Relaxed structures from a DFT study of Zr(NEtMe)4 adsorbed on bare In0.5Ga0.5As(110)

They can include metastable forms and reference structures, such as a clean host or a free molecule. Learned potentials proposed many of the starting structures, and made any amorphous part.

A slab (As40C12Ga20H32In20N4Zr), relaxed in r2SCAN+rVV10 with the first 32 atoms held:
129
Lattice="14.3476 0 0 -4.7253 13.5471 0 0 0 33" pbc="T T F"
As 2.444 0.86 5
As 12.024 4.247 5
As 7.255 7.634 5
As 2.487 11.021 5
As 9.668 0.518 5.185
As 4.9 3.905 5.185
As 0.132 7.292 5.185
As 9.711 10.679 5.185
In 9.822 3.061 5.726
In 5.054 6.448 5.726
In 0.286 9.835 5.726
In -4.482 13.222 5.726
Ga 2.691 3.124 5.833
Ga -2.077 6.511 5.833
Ga 7.503 9.898 5.833
Ga 2.734 13.285 5.833
As 5.932 0.875 7.337
In 13.05 3.345 7.277
As 1.163 4.262 7.337
In 8.282 6.731 7.277
As 10.743 7.649 7.337
In 3.514 10.118 7.277
As 5.975 11.035 7.337
In -1.255 13.505 7.277
Ga 5.899 3.35 7.38
Ga 1.131 6.737 7.38
Ga 10.71 10.124 7.38
Ga 5.942 13.51 7.38
As 13.013 0.725 7.492
As 8.245 4.112 7.492
As 3.476 7.498 7.492
As -1.292 10.885 7.492
As 9.574 0.815 9.442
As 4.717 4.246 9.382
As 9.569 11.004 9.424
As 2.239 0.721 9.498
Ga 9.535 3.303 9.457
Ga 4.679 6.725 9.528
In 11.942 6.676 9.453
As 7.047 7.466 9.512
As 0.054 7.575 9.457
Ga -0.034 10.059 9.465
In 7.109 10.088 9.5
As 2.334 10.815 9.542
In 2.391 13.436 9.459
Ga 9.508 13.487 9.496
In 2.25 3.346 9.572
As 11.902 4.055 9.554
As 8.328 4.232 11.387
As -1.243 11.02 11.39
As 13.095 0.849 11.52
In 5.896 3.314 11.508
Ga 8.255 6.686 11.519
As 10.579 7.492 11.525
Ga -1.29 13.482 11.501
As 5.782 0.706 11.551
As 3.57 7.57 11.594
Ga 3.488 10.037 11.616
Ga 13.074 3.329 11.653
In 1.085 6.672 11.75
In 10.665 10.104 11.654
As 5.844 10.835 11.683
In 5.913 13.468 11.713
As 1.097 4.036 11.836
Ga 12.071 6.441 13.081
Ga 7.475 9.754 13.138
Ga 2.601 13.223 13.084
In 9.747 3.084 13.195
In 0.219 9.911 13.185
In -4.433 13.215 13.239
In 5.074 6.564 13.509
Ga 2.587 3.019 13.627
As 2.681 0.547 13.726
As 7.531 7.404 13.734
As 4.841 3.95 13.777
As 12.047 4.119 13.775
As 2.556 10.897 13.755
As -0.262 7.467 13.926
As 9.375 0.628 13.956
As 9.516 10.752 13.965
H 2.807 8.283 14.712
H 5.298 9.351 14.931
H 0.65 4.939 14.973
H 2.166 6.706 15.102
H 0.032 3.307 15.203
C 2.862 7.481 15.458
N 2.1 3.529 15.608
C 0.726 4.053 15.607
N 4.211 6.932 15.605
H 1.414 1.581 15.997
C 5.096 9.258 16.002
H 5.251 2.133 16.144
H 4.147 9.761 16.189
H 3.119 1.811 16.276
Zr 3.793 4.874 16.324
C 2.143 2.283 16.422
H 6.086 7.392 16.391
C 5.072 7.799 16.43
H 2.476 7.876 16.402
H 6.884 2.646 16.487
H 5.879 9.792 16.544
H 0.378 4.321 16.607
C 5.871 2.598 16.916
N 5.392 3.954 17.143
H 1.144 6.287 17.183
H 7.288 4.869 17.324
H 4.729 7.742 17.475
H 6.226 0.722 17.919
C 1.871 2.416 17.916
C 6.337 4.786 17.867
H 5.939 5.795 18.002
H 0.931 2.928 18.126
N 2.891 5.5 18.087
C 5.87 1.724 18.165
C 1.595 6.159 18.166
H 1.799 1.411 18.338
H 2.669 2.943 18.437
H 4.861 1.638 18.575
H 1.657 7.156 18.622
H 0.897 5.566 18.775
H 6.521 2.125 18.944
H 6.549 4.397 18.871
H 4.223 4.509 19.35
C 3.385 5.204 19.43
H 4.627 6.959 19.727
H 2.596 4.676 19.991
C 3.82 6.426 20.234
H 2.999 7.126 20.392
H 4.184 6.118 21.217

A slab (As40C12Ga20H32In20N4Zr), relaxed in r2SCAN+rVV10 with the first 32 atoms held:
129
Lattice="14.3476 0 0 -4.7253 13.5471 0 0 0 33" pbc="T T F"
As 2.444 0.86 5
As 12.024 4.247 5
As 7.255 7.634 5
As 2.487 11.021 5
As 9.668 0.518 5.185
As 4.9 3.905 5.185
As 0.132 7.292 5.185
As 9.711 10.679 5.185
In 9.822 3.061 5.726
In 5.054 6.448 5.726
In 0.286 9.835 5.726
In -4.482 13.222 5.726
Ga 2.691 3.124 5.833
Ga -2.077 6.511 5.833
Ga 7.503 9.898 5.833
Ga 2.734 13.285 5.833
As 5.932 0.875 7.337
In 13.05 3.345 7.277
As 1.163 4.262 7.337
In 8.282 6.731 7.277
As 10.743 7.649 7.337
In 3.514 10.118 7.277
As 5.975 11.035 7.337
In -1.255 13.505 7.277
Ga 5.899 3.35 7.38
Ga 1.131 6.737 7.38
Ga 10.71 10.124 7.38
Ga 5.942 13.51 7.38
As 13.013 0.725 7.492
As 8.245 4.112 7.492
As 3.476 7.498 7.492
As -1.292 10.885 7.492
As 9.566 0.819 9.438
As 4.74 4.25 9.388
As 0.043 7.578 9.449
As 9.569 11.003 9.426
As 2.243 0.722 9.498
In 2.279 3.343 9.538
Ga 9.528 3.308 9.462
As 11.892 4.061 9.546
In 11.927 6.683 9.466
As 7.05 7.469 9.515
Ga -0.036 10.057 9.459
In 7.108 10.091 9.502
As 2.333 10.803 9.546
In 2.389 13.424 9.457
Ga 9.511 13.487 9.494
Ga 4.678 6.732 9.552
As 8.351 4.237 11.415
As -1.259 11.029 11.367
As 13.092 0.855 11.509
In 5.928 3.293 11.501
Ga 8.24 6.695 11.535
Ga -1.291 13.479 11.503
As 5.789 0.69 11.555
Ga 13.084 3.336 11.623
As 10.581 7.483 11.56
As 3.577 7.572 11.648
Ga 3.481 10.039 11.632
In 1.086 6.702 11.739
In 10.655 10.097 11.661
As 5.831 10.85 11.676
In 5.909 13.481 11.705
As 1.097 4.052 11.757
Ga -2.223 6.469 13.107
Ga 7.441 9.763 13.138
Ga 2.62 13.235 13.097
In 9.807 3.106 13.216
In 0.226 9.981 13.166
In -4.465 13.203 13.235
Ga 2.531 2.967 13.533
In 5.021 6.519 13.619
As 2.648 0.529 13.727
As 4.803 3.907 13.733
As 7.487 7.42 13.739
As 12.128 4.129 13.781
As 2.565 10.91 13.772
As -0.221 7.553 13.925
As 9.398 0.647 13.96
As 9.491 10.745 13.965
H 0.464 4.879 14.421
H 2.029 5.635 14.645
C 1.305 4.953 15.115
H 4.842 9.173 15.073
H 0.217 2.375 15.363
N 1.91 3.641 15.38
H 2.831 7.839 15.822
H 5.852 1.636 15.882
H 4.117 1.773 15.88
N 4.469 6.539 15.911
H 0.921 5.414 16.028
C 0.915 2.806 16.094
C 4.587 9.044 16.128
H 2.088 0.997 16.38
Zr 3.771 4.446 16.359
H 6.215 5.428 16.363
H 6.481 7.148 16.372
C 3.788 7.77 16.354
H 3.99 9.91 16.416
C 4.988 1.795 16.55
C 5.743 6.383 16.631
H 0.315 3.472 16.725
H 5.508 9.059 16.712
C 1.518 1.722 16.962
H -0.055 13.261 16.985
N 5.082 3.118 17.156
H 3.561 7.685 17.425
C 4.871 0.637 17.532
H 0.72 1.181 17.475
H 7.17 3.063 17.456
H 1.663 6.51 17.481
H 2.17 2.156 17.723
H 5.581 6.415 17.718
C 6.24 3.279 18.003
H 5.794 0.493 18.096
H 4.056 0.799 18.241
N 2.875 4.916 18.175
H 6.299 4.298 18.386
C 1.842 5.922 18.38
H 0.89 5.455 18.672
H 6.206 2.611 18.872
H 3.704 3.308 19.209
H 2.109 6.634 19.17
C 3.129 4.207 19.432
H 2.168 3.877 19.858
H 4.843 5.363 20.076
C 3.883 5.03 20.474
H 3.325 5.91 20.794
H 4.076 4.423 21.361

A slab (As40C12Ga20H32In20N4Zr), relaxed in r2SCAN+rVV10 with the first 32 atoms held:
129
Lattice="14.3476 0 0 -4.7253 13.5471 0 0 0 33" pbc="T T F"
As 2.444 0.86 5
As 12.024 4.247 5
As 7.255 7.634 5
As 2.487 11.021 5
As 9.668 0.518 5.185
As 4.9 3.905 5.185
As 0.132 7.292 5.185
As 9.711 10.679 5.185
In 9.822 3.061 5.726
In 5.054 6.448 5.726
In 0.286 9.835 5.726
In -4.482 13.222 5.726
Ga 2.691 3.124 5.833
Ga -2.077 6.511 5.833
Ga 7.503 9.898 5.833
Ga 2.734 13.285 5.833
As 5.932 0.875 7.337
In 13.05 3.345 7.277
As 1.163 4.262 7.337
In 8.282 6.731 7.277
As 10.743 7.649 7.337
In 3.514 10.118 7.277
As 5.975 11.035 7.337
In -1.255 13.505 7.277
Ga 5.899 3.35 7.38
Ga 1.131 6.737 7.38
Ga 10.71 10.124 7.38
Ga 5.942 13.51 7.38
As 13.013 0.725 7.492
As 8.245 4.112 7.492
As 3.476 7.498 7.492
As -1.292 10.885 7.492
As 9.576 0.818 9.442
As 4.718 4.249 9.378
As 9.571 11.008 9.424
As 2.242 0.725 9.5
Ga 9.54 3.306 9.457
Ga 4.682 6.728 9.525
In 11.944 6.678 9.453
As 7.05 7.469 9.512
As 0.055 7.581 9.456
Ga -0.034 10.065 9.467
In 7.112 10.092 9.5
As 2.336 10.816 9.542
In 2.394 13.437 9.458
Ga 9.511 13.491 9.496
In 2.25 3.351 9.574
As 11.908 4.058 9.555
As 8.336 4.239 11.387
As -1.24 11.035 11.391
As 13.101 0.855 11.521
In 5.907 3.314 11.492
Ga 8.262 6.693 11.518
As 10.585 7.5 11.525
Ga -1.289 13.498 11.51
As 5.788 0.708 11.551
As 3.571 7.577 11.586
Ga 3.492 10.043 11.616
Ga 13.083 3.336 11.656
In 1.085 6.68 11.749
In 10.67 10.113 11.653
As 5.848 10.842 11.682
In 5.918 13.476 11.713
As 1.106 4.045 11.843
Ga 12.076 6.449 13.082
Ga 7.482 9.767 13.135
Ga 2.608 13.229 13.085
In 9.754 3.091 13.196
In 0.222 9.924 13.183
In -4.426 13.226 13.243
In 5.083 6.574 13.49
Ga 2.595 3.039 13.648
As 2.685 0.566 13.741
As 7.539 7.416 13.731
As 4.86 3.948 13.763
As 12.055 4.126 13.777
As 2.561 10.902 13.754
As -0.259 7.481 13.925
As 9.382 0.636 13.957
As 9.523 10.762 13.964
H 2.794 8.263 14.702
H 0.686 4.981 14.929
H 5.317 9.361 14.95
H 2.182 6.671 15.086
H 0.028 3.384 15.265
C 2.864 7.458 15.442
N 2.108 3.576 15.631
C 0.748 4.133 15.614
N 4.224 6.934 15.588
H 1.493 1.585 15.945
H 7.267 3.788 16.018
C 5.076 9.268 16.014
H 6.591 5.406 16.087
H 4.117 9.761 16.166
Zr 3.869 4.869 16.307
H 3.135 1.92 16.413
C 2.121 2.333 16.447
H 6.07 7.415 16.446
H 2.473 7.844 16.389
C 5.051 7.81 16.445
H 0.422 4.47 16.6
H 5.834 9.811 16.582
C 6.739 4.494 16.678
H 5.87 1.901 16.897
N 5.471 3.945 17.119
H 1.291 6.329 17.327
H 7.395 4.762 17.515
H 4.673 7.746 17.475
C 5.573 2.612 17.686
C 1.645 2.449 17.89
H 0.592 2.725 17.946
H 4.578 2.308 18.028
N 3.043 5.437 18.12
C 1.766 6.115 18.285
H 1.751 1.471 18.364
H 7.578 2.667 18.53
H 2.22 3.176 18.462
H 1.872 7.072 18.815
C 6.55 2.5 18.853
H 1.067 5.498 18.868
H 6.498 1.499 19.284
H 4.27 4.276 19.357
C 3.632 5.158 19.431
H 5.342 6.474 19.364
H 6.315 3.225 19.634
C 4.46 6.31 19.987
H 3.887 7.239 20.018
H 2.827 4.91 20.139
H 4.797 6.09 21.003

A slab (As40C12Ga20H32In20N4Zr), relaxed in r2SCAN+rVV10 with the first 32 atoms held:
129
Lattice="14.3476 0 0 -4.7253 13.5471 0 0 0 33" pbc="T T F"
As 2.444 0.86 5
As 12.024 4.247 5
As 7.255 7.634 5
As 2.487 11.021 5
As 9.668 0.518 5.185
As 4.9 3.905 5.185
As 0.132 7.292 5.185
As 9.711 10.679 5.185
In 9.822 3.061 5.726
In 5.054 6.448 5.726
In 0.286 9.835 5.726
In -4.482 13.222 5.726
Ga 2.691 3.124 5.833
Ga -2.077 6.511 5.833
Ga 7.503 9.898 5.833
Ga 2.734 13.285 5.833
As 5.932 0.875 7.337
In 13.05 3.345 7.277
As 1.163 4.262 7.337
In 8.282 6.731 7.277
As 10.743 7.649 7.337
In 3.514 10.118 7.277
As 5.975 11.035 7.337
In -1.255 13.505 7.277
Ga 5.899 3.35 7.38
Ga 1.131 6.737 7.38
Ga 10.71 10.124 7.38
Ga 5.942 13.51 7.38
As 13.013 0.725 7.492
As 8.245 4.112 7.492
As 3.476 7.498 7.492
As -1.292 10.885 7.492
As 9.573 0.828 9.436
As 4.756 4.221 9.42
As 9.587 11.006 9.428
As 2.268 0.71 9.517
In 2.28 3.336 9.54
Ga 9.506 3.315 9.476
As 11.871 4.064 9.543
Ga 4.703 6.7 9.492
In 11.912 6.685 9.474
As 7.067 7.462 9.527
As 0.033 7.575 9.451
Ga -0.039 10.056 9.466
In 7.13 10.086 9.488
As 2.323 10.833 9.532
In 2.392 13.456 9.461
Ga 9.529 13.493 9.492
As 8.313 4.228 11.444
As -1.221 11.009 11.408
As 13.112 0.854 11.507
As 3.527 7.604 11.493
Ga -1.249 13.463 11.528
As 5.823 0.685 11.583
In 5.868 3.3 11.623
Ga 13.058 3.334 11.616
Ga 8.252 6.688 11.566
As 10.584 7.495 11.586
Ga 3.494 10.071 11.595
As 5.845 10.86 11.641
As 1.067 4.042 11.75
In 1.065 6.676 11.742
In 10.672 10.112 11.67
In 5.93 13.49 11.694
Ga -2.211 6.465 13.119
Ga 7.433 9.796 13.133
In 9.798 3.096 13.226
In 0.271 9.937 13.207
In -4.425 13.218 13.236
Ga 2.636 13.198 13.151
In 5.076 6.52 13.26
Ga 2.482 2.98 13.52
As 2.691 0.542 13.741
As 4.693 4.03 13.846
As 12.114 4.129 13.777
As 7.437 7.451 13.784
As 2.635 10.845 13.782
As 9.444 0.626 13.949
As -0.187 7.5 13.952
As 9.492 10.759 13.965
H 0.591 4.961 14.708
H 6.219 2.036 14.796
H 6.019 0.282 14.922
H -0.018 2.558 14.875
H 2.274 5.434 14.975
N 1.854 3.403 15.397
C 1.457 4.819 15.363
C 6.205 1.214 15.511
C 0.666 2.578 15.74
H 7.208 1.112 15.95
H 1.006 1.552 15.894
H 7.073 3.834 15.896
H 1.178 5.206 16.346
H 0.954 12.139 16.313
N 5.204 1.403 16.526
Zr 3.835 2.97 16.639
H 6.2 6.034 16.611
H -0.749 12.487 16.633
H -0.689 3.961 16.725
C -0.127 3.053 16.947
C 7.198 4.161 16.93
H 3.831 6.514 16.893
H 8.188 4.609 17.028
C 0.254 12.504 17.068
H 13.496 2.285 17.224
H 2.381 0.584 17.291
N 4.784 4.65 17.272
C 6.136 5.176 17.302
C 5.338 0.362 17.549
H 7.146 3.28 17.574
H 2.801 5.28 17.637
C 3.822 5.681 17.614
H 0.527 3.239 17.801
H 6.38 0.358 17.909
H 0.282 11.802 17.904
C 2.229 1.048 18.272
N 2.868 2.351 18.332
H 6.34 5.581 18.305
H 4.718 0.627 18.403
H 1.147 1.118 18.447
H 4.02 6.098 18.611
H 2.639 0.346 19.009
H 2.983 4.029 19.559
C 2.784 2.958 19.651
H 1.756 2.86 20.035
H 4.79 2.515 20.314
C 3.765 2.365 20.657
H 3.606 1.295 20.798
H 3.653 2.846 21.631

The free adsorbate (C12H32N4Zr), relaxed in r2SCAN+rVV10:
49
C12H32N4Zr
Zr -0.013 0.107 -0.147
C 1.011 2.759 -3.177
C 1.345 2.396 -1.732
N 0.196 2 -0.936
C -0.703 3.096 -0.638
H 0.529 1.917 -3.677
H 0.339 3.616 -3.23
H 1.918 3.015 -3.728
H 1.856 3.249 -1.255
H 2.064 1.567 -1.736
H -1.489 2.767 0.047
H -0.175 3.931 -0.152
H -1.198 3.497 -1.532
C 2.674 -3.099 0.543
C 2.359 -2.056 -0.528
N 1.814 -0.82 -0.007
C 2.757 -0.02 0.749
H 1.777 -3.334 1.12
H 3.439 -2.745 1.236
H 3.043 -4.02 0.087
H 3.274 -1.848 -1.107
H 1.636 -2.476 -1.234
H 3.085 -0.495 1.683
H 2.299 0.94 1.034
H 3.655 0.222 0.161
C -0.074 1.258 3.85
C -0.255 0.007 2.993
N -0.905 0.246 1.718
C -2.307 0.588 1.842
H -1.034 1.698 4.126
H 0.499 2.012 3.306
H 0.457 1.019 4.774
H 0.728 -0.437 2.801
H -0.823 -0.744 3.568
H -2.776 0.63 0.853
H -2.475 1.564 2.319
H -2.858 -0.163 2.431
C -2.822 -2.65 -0.383
C -1.427 -2.296 -0.894
N -1.278 -0.934 -1.381
C -2.042 -0.634 -2.568
H -2.842 -3.669 0.007
H -3.563 -2.586 -1.181
H -3.117 -1.968 0.416
H -1.128 -3.014 -1.676
H -0.711 -2.451 -0.068
H -1.82 -1.344 -3.379
H -1.792 0.368 -2.92
H -3.127 -0.664 -2.4
